Computed values

We ran DLPNO-CCSD(T)/CBS//B3LYP-D4 plus ωB97M-V/SMD solvation on wet-chemical Si-H bond oxidation by aqueous PAA (peracetic acid) in a SiH$_2$(SiH$_3$)-H cluster representing silicon (multistep oxidation in 1 M etchant with 3 extra explicit solvent waters) (remark: this method missed its lab check) and found that its G(reactant complex) − G(separated reactants) at 25 °C is 27.3 kJ/mol, its Gibbs free energy change at 25 °C from the separated reactants to transition state 1 (Si-O bond-forming step) is 132.9 kJ/mol, its ΔG(INT) vs. separated reactants (adduct, 25 °C) is 114.4 kJ/mol, its ΔG(25 °C) for separated reactants → TS2 (Si–H and O–O cleavage with H–O formation and H transfer) is 145.8 kJ/mol and its ΔG of the product complex vs. separated reactants (25 °C) is -398.4 kJ/mol.
When aqueous-phase Si–Cl scission of Si(OH)$_3$-Cl by the OH⁻ ion (direct mechanism with no adduct intermediate, 3 additional explicit waters, etchant concentration 1 mol/L) is calculated with ωB97M-V/C-PCM//B3LYP-D4 (remark: this method missed its lab check), the G(reactant complex) − G(separated reactants) at 25 °C is -37.5 kJ/mol, the Gibbs free energy of the transition state (Si–O formation, Si–Cl cleavage, 2 H transfers) relative to the separated reactants at 25 °C is 2.0 kJ/mol and the ΔG of the product complex vs. separated reactants (25 °C) is -133.4 kJ/mol.